Relaxed structures from a DFT study of interstitial O at the As core of the 90° Shockley partial in GaAs (F-43m)

They can include metastable forms and reference structures, such as a clean host or a free molecule. Learned potentials proposed many of the starting structures, and made any amorphous part.

The defect in the dipole's cell (As288Ga288O, charge -2), relaxed in r2SCAN:
577
Lattice="19.6274 -19.6999 0.0151 21.968 19.6999 -0.0305 0 0 16.0337" pbc="T T T"
Ga 22.726 -15.995 0.041
As 15.678 -13.54 0.04
As 22.623 -13.539 0.025
Ga 17.998 -12.717 0.036
Ga 24.903 -12.677 0.009
As 10.988 -10.285 0.038
As 17.969 -10.255 0.024
As 24.871 -10.236 0.001
Ga 13.315 -9.433 0.015
Ga 20.289 -9.435 0.016
As 20.325 -6.975 0.01
Ga 8.605 -6.126 0.028
Ga 15.701 -6.146 0.009
Ga 22.643 -6.147 -0.001
As 8.514 -3.666 0.034
As 15.827 -3.688 0.001
Ga 31.805 -3.114 0.039
Ga 3.83 -2.865 0.044
Ga 18.185 -2.869 0.002
As 18.52 -0.423 -0.001
As 38.198 -0.443 0.043
As 7.631 2.882 -0.003
As 14.352 3.007 -0.008
Ga 30.601 3.611 0.004
Ga 37.757 3.7 0.039
Ga 16.632 3.761 -0.005
As 30.605 6.099 -0.007
As 16.703 6.197 -0.008
As 23.575 6.163 -0.014
Ga 32.959 6.911 0.027
Ga 18.996 7.004 -0.005
Ga 25.907 6.978 -0.016
As 25.947 9.44 -0.007
As 19.02 9.451 0.002
Ga 21.322 10.263 -0.005
Ga 28.275 10.262 -0.002
As 14.421 12.608 -0.015
As 21.293 12.714 0.002
As 28.253 12.725 -0.002
Ga 23.594 13.544 0.005
As 23.497 15.998 0.015
Ga 18.864 16.793 0.005
As 20.439 -16.826 0.056
As 3.48 -0.414 0.131
Ga 1.145 0.418 0.105
Ga 7.92 0.399 0.075
As 35.437 2.83 0.057
As 32.239 -0.71 0.29
Ga 13.876 0.625 0.276
Ga 11.639 0.617 1.316
As 34.447 -0.798 1.379
As 12.242 -3.576 1.864
Ga 35.086 -3.124 1.945
As 28.714 -0.459 1.924
Ga 24.324 0.426 1.934
As 10.966 2.94 1.904
Ga 8.701 7.02 1.948
As 19.169 -13.536 2.041
As 26.046 -13.5 1.998
Ga 14.464 -12.766 2.049
Ga 21.474 -12.714 2.028
As 14.466 -10.278 2.029
As 21.441 -10.258 2.019
As 28.298 -10.251 1.985
Ga 30.602 -9.494 1.993
Ga 9.822 -9.407 2.037
Ga 16.798 -9.441 2.03
Ga 23.743 -9.424 2.011
As 30.583 -7.072 1.995
As 16.839 -6.97 2.028
As 23.772 -6.973 2.004
As 9.834 -6.911 2.028
Ga 32.897 -6.385 2.022
Ga 19.175 -6.153 2.015
Ga 26.079 -6.158 1.993
Ga 12.181 -6.061 1.956
As 32.856 -3.99 2.038
As 19.304 -3.692 2.016
As 26.174 -3.704 1.988
Ga 21.644 -2.855 1.996
Ga 28.487 -2.917 1.986
Ga 14.681 -2.814 1.985
As 21.961 -0.406 1.98
Ga 17.485 0.413 2.026
As 4.248 2.873 2.027
As 17.705 2.872 1.997
As 24.613 2.876 1.967
Ga 20.007 3.704 1.996
Ga 26.982 3.674 1.958
Ga 6.497 3.76 1.977
Ga 13.208 3.831 1.97
As 34.118 6.002 2.037
As 27.079 6.145 1.976
As 20.121 6.161 1.996
As 13.268 6.251 1.996
Ga 15.573 6.997 2
Ga 22.433 6.986 1.994
Ga 29.429 6.953 1.996
As 15.581 9.432 2.003
As 22.475 9.443 1.999
As 29.46 9.437 1.998
Ga 17.866 10.267 2.008
Ga 24.791 10.27 2
As 17.828 12.721 2.014
As 24.772 12.73 2.007
Ga 20.125 13.521 2.003
Ga 27.09 13.566 2.011
As 20.028 15.971 2.004
Ga 22.3 16.823 2.012
As 21.941 19.278 2.046
As 16.975 -16.807 2.083
Ga 19.286 -15.991 2.059
As 5.043 -3.672 2.05
Ga 7.361 -2.795 2.083
As 15.199 -0.401 2.06
Ga 4.681 0.426 2.104
Ga 30.987 0.369 2.096
Ga 39.233 0.444 2.063
As 31.675 2.766 2.056
As 7.06 -0.338 2.227
Ga 34.192 3.441 2.154
As 33.889 0.358 3.401
As 11.752 -0.362 3.641
Ga 11.195 -2.754 3.924
Ga 9.861 3.815 3.935
As 9.851 6.248 3.944
Ga 22.74 -15.99 4.048
As 22.625 -13.537 4.033
Ga 18.003 -12.713 4.045
Ga 24.915 -12.704 4.018
As 10.98 -10.286 4.038
As 17.974 -10.256 4.031
As 24.877 -10.255 4.013
Ga 13.299 -9.41 4.024
Ga 20.291 -9.435 4.022
Ga 27.173 -9.441 3.997
As 20.328 -6.979 4.015
As 27.179 -7.002 4.001
As 13.322 -6.915 3.997
Ga 29.481 -6.236 4.005
Ga 15.675 -6.12 4.031
Ga 22.641 -6.144 4.006
Ga 8.682 -6.013 4.039
As 29.511 -3.804 4.005
As 15.772 -3.65 4.035
As 22.762 -3.69 3.998
As 36.221 -3.646 4.049
As 8.711 -3.503 4.048
Ga 3.801 -2.876 4.041
Ga 18.152 -2.853 4.016
Ga 25.08 -2.859 3.993
As 3.461 -0.42 4.045
As 25.356 -0.409 3.971
Ga 1.14 0.42 4.042
Ga 14.049 0.398 4.049
Ga 20.843 0.42 4.01
Ga 27.674 0.431 3.96
As 14.279 2.875 3.956
As 21.139 2.872 3.993
As 28.096 2.863 3.987
As 7.581 3.006 4.005
Ga 30.495 3.645 4.039
Ga 16.574 3.689 3.996
Ga 23.473 3.702 3.983
As 16.679 6.145 4.001
As 30.573 6.12 4.015
As 23.591 6.164 3.99
Ga 32.935 6.911 4.014
Ga 12.14 7.039 3.998
Ga 18.977 6.974 3.999
Ga 25.924 6.985 3.987
As 19.009 9.429 4.002
As 12.136 9.467 3.995
As 25.972 9.456 3.997
Ga 14.448 10.222 4.018
Ga 21.313 10.252 4.002
Ga 28.304 10.296 4.004
As 14.429 12.652 4.033
As 21.281 12.704 4.007
As 28.314 12.78 4.007
Ga 23.582 13.532 4.007
Ga 16.674 13.567 4.018
As 23.474 15.986 4.012
Ga 18.899 16.785 4.02
As 20.451 -16.823 4.06
As 15.686 -13.535 4.053
Ga 31.822 -3.137 4.055
As 31.864 -0.719 4.082
As 38.212 -0.473 4.099
As 18.499 -0.408 4.069
Ga 37.797 3.717 4.084
As 35.538 2.769 4.21
Ga 8.089 0.618 4.308
Ga 35.905 0.159 4.69
Ga 10.321 0.609 5.342
As 28.756 -0.439 5.948
As 10.945 2.935 5.914
As 19.169 -13.542 6.049
As 26.057 -13.485 6.034
Ga 21.474 -12.716 6.04
As 14.461 -10.284 6.026
As 21.437 -10.259 6.028
As 28.332 -10.222 5.996
Ga 16.793 -9.454 6.032
Ga 9.819 -9.414 6.041
Ga 23.739 -9.422 6.014
Ga 30.635 -9.416 6.009
As 16.841 -6.987 6.02
As 23.767 -6.97 6.011
As 30.653 -6.977 6.01
As 9.831 -6.917 6.041
Ga 19.174 -6.164 6.017
Ga 32.963 -6.172 6.047
Ga 12.175 -6.064 6.02
Ga 26.073 -6.149 6.003
As 5.016 -3.702 6.033
As 19.301 -3.707 6.007
As 26.169 -3.699 5.998
As 12.229 -3.573 6.015
Ga 21.636 -2.869 6.001
Ga 28.476 -2.884 6.008
Ga 7.32 -2.813 6.03
As 21.945 -0.42 6.002
Ga 24.257 0.436 5.979
As 31.668 2.757 6.018
As 4.247 2.884 6.04
As 17.686 2.865 6.005
As 24.592 2.881 5.996
Ga 13.233 3.727 5.97
Ga 20.003 3.689 5.996
Ga 26.949 3.702 5.998
Ga 6.508 3.771 6.034
As 34.088 6.059 6.035
As 13.259 6.178 5.984
As 20.119 6.151 5.999
As 27.065 6.163 6.002
Ga 8.721 7.035 5.963
Ga 15.557 6.974 6.005
Ga 22.434 6.974 5.997
Ga 29.416 6.965 6.021
As 15.578 9.417 6.017
As 22.473 9.432 6.003
As 29.453 9.444 6.016
Ga 17.865 10.258 5.999
Ga 24.789 10.255 6.003
As 17.833 12.712 6.002
As 24.761 12.714 6.007
Ga 20.132 13.52 6.017
Ga 27.077 13.544 6.006
As 20.037 15.964 6.032
Ga 22.314 16.816 6.024
As 22.059 19.278 6.046
As 17.013 -16.847 6.094
Ga 19.302 -15.997 6.076
Ga 14.457 -12.772 6.052
As 32.976 -3.72 6.094
Ga 14.636 -2.785 6.062
Ga 35.21 -2.704 6.128
As 6.769 -0.401 6.107
Ga 4.492 0.419 6.079
Ga 17.309 0.419 6.069
Ga 39.357 0.401 6.078
Ga 34.113 3.558 6.07
As 14.918 -0.332 6.201
Ga 31.115 0.309 6.195
O 35.452 -0.773 6.307
As 10.207 -0.388 7.646
Ga 10.821 -2.778 7.924
Ga 27.65 0.416 7.932
Ga 9.876 3.786 7.932
As 22.632 -13.534 8.041
Ga 17.968 -12.751 8.048
Ga 24.91 -12.668 8.025
As 17.952 -10.282 8.039
As 24.881 -10.228 8.017
Ga 20.272 -9.45 8.031
Ga 13.304 -9.44 8.031
Ga 27.183 -9.421 7.997
As 13.349 -6.961 8.003
As 20.31 -6.989 8.026
As 27.2 -6.981 8
Ga 15.695 -6.152 8.026
Ga 22.627 -6.155 8.016
Ga 29.502 -6.185 8.005
Ga 8.602 -6.123 8.046
As 29.558 -3.753 7.998
As 8.513 -3.664 8.05
As 15.822 -3.693 8.017
As 22.741 -3.698 8.011
Ga 18.179 -2.874 8.017
Ga 25.057 -2.861 7.996
As 18.514 -0.429 8.014
As 25.326 -0.411 7.986
Ga 35.81 0.104 8.026
Ga 20.832 0.421 7.997
As 35.377 2.633 7.993
As 7.636 2.886 8.014
As 21.125 2.87 8.006
As 28.098 2.851 7.995
As 14.356 3.006 8.007
Ga 30.517 3.611 8.032
Ga 37.68 3.611 8.031
Ga 23.457 3.704 8.005
Ga 16.637 3.756 8.01
As 30.571 6.099 8.029
As 9.846 6.223 7.961
As 16.71 6.192 8.008
As 23.577 6.161 8.007
Ga 32.921 6.916 8.038
Ga 12.141 7.007 7.982
Ga 19.002 7.003 8.002
Ga 25.909 6.977 8.013
As 12.139 9.44 7.983
As 25.947 9.438 8.015
As 19.024 9.452 8.002
Ga 14.435 10.242 8.013
Ga 21.328 10.261 8.01
Ga 28.276 10.256 8.025
As 14.415 12.68 8.04
As 21.297 12.71 8.018
As 28.253 12.722 8.019
Ga 16.689 13.523 8.007
Ga 23.598 13.539 8.017
As 23.501 15.992 8.024
Ga 18.901 16.807 8.045
As 20.462 -16.828 8.077
Ga 22.742 -15.991 8.059
As 15.646 -13.607 8.051
As 10.974 -10.282 8.052
As 36.264 -3.732 8.077
Ga 3.834 -2.868 8.055
Ga 31.812 -2.863 8.074
As 32.319 -0.513 8.105
As 38.239 -0.451 8.061
As 3.506 -0.415 8.132
Ga 1.181 0.418 8.099
Ga 7.92 0.402 8.089
Ga 13.88 0.624 8.289
Ga 11.641 0.617 9.329
As 12.24 -3.577 9.88
As 28.718 -0.455 9.914
As 10.968 2.941 9.918
As 19.165 -13.545 10.049
As 26.052 -13.496 10.013
Ga 21.469 -12.719 10.039
As 14.459 -10.294 10.039
As 21.435 -10.264 10.031
As 28.313 -10.24 9.996
Ga 16.789 -9.453 10.043
Ga 30.624 -9.478 10.001
Ga 23.737 -9.429 10.023
As 30.619 -7.055 9.993
As 16.831 -6.98 10.044
As 23.764 -6.978 10.016
As 9.831 -6.91 10.046
Ga 19.166 -6.161 10.032
Ga 26.071 -6.162 10.001
Ga 12.178 -6.062 9.972
As 19.289 -3.699 10.035
As 26.156 -3.711 9.994
Ga 21.623 -2.861 10.016
Ga 28.46 -2.903 9.98
Ga 14.679 -2.815 10.002
As 21.902 -0.408 10.024
Ga 31.081 0.294 10.042
Ga 17.485 0.409 10.045
Ga 24.236 0.434 9.995
As 31.683 2.725 10.046
As 4.253 2.874 10.048
As 17.706 2.867 10.014
As 24.599 2.877 10.011
Ga 34.149 3.446 10.02
Ga 20.007 3.701 10.013
Ga 26.974 3.682 10.015
Ga 6.502 3.763 9.995
Ga 13.21 3.832 9.983
As 34.1 5.992 10.015
As 27.07 6.149 10.019
As 20.123 6.158 10.007
As 13.269 6.252 10.007
Ga 29.426 6.937 10.043
Ga 8.709 7.029 9.963
Ga 15.574 6.998 10.009
Ga 22.434 6.986 10.013
As 15.585 9.433 10.009
As 22.476 9.443 10.017
As 29.459 9.427 10.03
Ga 17.874 10.258 10.008
Ga 24.791 10.272 10.02
As 17.844 12.703 10.009
As 24.772 12.731 10.025
Ga 20.134 13.522 10.022
Ga 27.09 13.568 10.029
As 20.049 15.967 10.038
Ga 22.318 16.816 10.029
As 22.014 19.271 10.039
As 16.97 -16.841 10.065
Ga 19.271 -15.999 10.063
Ga 14.451 -12.788 10.051
Ga 9.817 -9.407 10.056
Ga 32.89 -6.205 10.058
As 32.877 -3.78 10.082
As 5.042 -3.671 10.067
Ga 35.137 -2.876 10.088
Ga 7.36 -2.794 10.1
As 34.67 -0.511 10.065
As 15.197 -0.403 10.078
Ga 4.682 0.427 10.121
Ga 39.326 0.411 10.056
As 7.06 -0.337 10.242
As 11.748 -0.361 11.656
Ga 11.193 -2.754 11.94
Ga 27.662 0.382 11.914
Ga 35.983 0.364 11.865
As 22.617 -13.545 12.045
Ga 24.907 -12.717 12.031
As 10.983 -10.295 12.048
As 17.97 -10.265 12.043
As 24.864 -10.271 12.024
Ga 27.16 -9.467 12.006
Ga 13.302 -9.411 12.033
Ga 20.286 -9.442 12.035
As 20.323 -6.985 12.029
As 27.158 -7.035 12.005
As 13.321 -6.916 12.011
Ga 29.467 -6.312 11.991
Ga 22.636 -6.151 12.018
Ga 15.675 -6.12 12.046
As 29.472 -3.904 11.961
As 36.269 -3.774 12.048
As 22.749 -3.697 12.013
Ga 18.148 -2.854 12.038
Ga 25.064 -2.868 11.994
As 25.337 -0.418 11.99
As 28.137 2.818 12.016
As 35.453 2.802 12.04
As 14.277 2.874 11.972
As 21.13 2.877 12.02
As 7.579 3.002 12.024
Ga 16.572 3.684 12.009
Ga 23.463 3.71 12.012
Ga 37.749 3.688 12.035
Ga 9.86 3.81 11.95
As 16.679 6.139 12.008
As 9.848 6.242 11.958
As 23.585 6.171 12.017
Ga 32.945 6.898 12.017
Ga 12.139 7.031 12.011
Ga 18.978 6.965 12.009
Ga 25.918 6.996 12.017
As 19.014 9.416 12.006
As 12.132 9.456 12.007
As 25.968 9.464 12.022
Ga 14.44 10.221 12.012
Ga 21.313 10.25 12.02
Ga 28.303 10.3 12.025
As 14.425 12.648 12.014
As 21.286 12.703 12.026
As 28.312 12.784 12.027
Ga 16.701 13.491 12.023
Ga 23.584 13.535 12.026
As 23.481 15.988 12.036
Ga 18.891 16.806 12.037
As 20.435 -16.828 12.071
Ga 22.727 -15.997 12.063
As 15.683 -13.552 12.055
Ga 17.998 -12.724 12.052
Ga 8.681 -6.013 12.059
As 15.768 -3.651 12.054
As 8.709 -3.502 12.067
Ga 31.706 -3.037 12.097
Ga 3.804 -2.874 12.061
As 3.465 -0.419 12.068
As 18.483 -0.407 12.101
As 38.293 -0.439 12.077
Ga 1.143 0.418 12.067
Ga 14.044 0.397 12.066
Ga 20.819 0.425 12.053
Ga 30.577 3.563 12.06
As 30.595 6.065 12.054
Ga 8.08 0.614 12.329
As 31.214 -0.633 12.458
Ga 10.316 0.604 13.361
As 28.95 -0.604 13.734
Ga 28.444 -2.994 13.938
As 34.891 -0.459 13.861
As 10.942 2.93 13.931
As 26.043 -13.5 14.05
As 21.432 -10.265 14.043
As 28.308 -10.253 14.01
As 14.484 -10.249 14.039
Ga 30.611 -9.471 14.026
Ga 16.813 -9.433 14.046
Ga 23.733 -9.436 14.027
As 16.852 -6.971 14.036
As 23.757 -6.985 14.024
As 30.605 -7.046 14.02
Ga 32.912 -6.292 14.033
Ga 19.184 -6.155 14.034
Ga 26.064 -6.185 14.009
Ga 12.176 -6.066 14.035
As 32.883 -3.87 14.047
As 19.31 -3.699 14.027
As 26.138 -3.737 13.998
As 12.228 -3.575 14.032
Ga 21.646 -2.863 14.022
Ga 35.099 -2.927 14.007
As 21.96 -0.414 14.028
Ga 24.28 0.436 13.999
As 17.678 2.868 14.025
As 24.608 2.883 14.012
Ga 13.229 3.723 13.987
Ga 19.993 3.696 14.018
Ga 26.974 3.693 13.99
As 34.158 6.127 14.038
As 13.254 6.172 14.001
As 20.111 6.157 14.021
As 27.075 6.158 14.017
Ga 8.708 7.01 13.979
Ga 15.554 6.962 14.011
Ga 22.425 6.98 14.017
Ga 29.429 6.958 14.03
As 15.579 9.399 14.01
As 22.468 9.437 14.023
As 29.459 9.439 14.03
Ga 17.875 10.216 14.014
Ga 24.783 10.263 14.024
As 17.857 12.654 14.008
As 24.758 12.721 14.029
Ga 20.132 13.522 14.032
Ga 27.074 13.549 14.024
As 20.04 15.975 14.042
Ga 22.316 16.823 14.047
As 16.968 -16.83 14.09
Ga 19.274 -15.999 14.08
As 19.164 -13.542 14.063
Ga 14.507 -12.721 14.055
Ga 21.469 -12.722 14.053
Ga 9.827 -9.424 14.056
As 9.834 -6.923 14.058
As 5.014 -3.697 14.055
Ga 7.319 -2.812 14.051
Ga 14.634 -2.785 14.081
As 6.76 -0.401 14.133
Ga 4.479 0.414 14.109
Ga 17.298 0.422 14.095
Ga 32.6 0.396 14.144
Ga 39.343 0.422 14.087
As 31.914 2.795 14.074
As 4.234 2.878 14.057
Ga 34.249 3.66 14.05
Ga 6.497 3.759 14.051
As 22.048 19.284 14.076
As 14.91 -0.331 14.221
As 10.207 -0.39 15.665
Ga 10.821 -2.779 15.942
As 25.475 -0.415 15.935
Ga 27.867 0.415 15.867
Ga 35.91 0.431 15.858
Ga 9.871 3.779 15.95
Ga 27.173 -9.439 16.014
As 13.355 -6.955 16.02
As 27.183 -6.999 16.018
Ga 29.486 -6.226 16.021
As 29.501 -3.786 15.995
As 36.256 -3.82 15.982
As 22.768 -3.688 16.027
Ga 25.094 -2.859 16.008
Ga 20.841 0.423 16.016
As 21.124 2.875 16.02
As 28.179 2.856 15.968
Ga 23.457 3.707 16.009
As 9.838 6.213 15.98
Ga 12.134 6.993 16.003
As 12.127 9.423 16.008
Ga 14.437 10.185 16.015
Ga 16.703 13.445 16
